RPBE//rev-vdW-DF2 run on CH3NHCH2 adsorbed on Ru(10-11) (remark: the same calculation in rev-vdW-DF2 missed its lab check) finished: formation energy (against CH4(g), NH3(g) and H2(g)) = 1.92 eV
optB88-vdW//rev-vdW-DF2 run on SiH3SiH2 adsorbed on the Mo(110) surface precovered with 10.7 × 10^14 O atoms/cm², in-plane cell area 1.12 nm² (remark: the same calculation in rev-vdW-DF2 missed its lab check on clean surfaces; the layer rearranges into a higher form than its reference, and a lower one may exist; an adsorbed state may be short-lived; the layer has a lower arrangement that the search missed) finished: formation energy (against SiH4(g) and H2(g)) = -1.27 eV, change in adsorption energy from the clean surface (positive if weaker) = 0.82 eV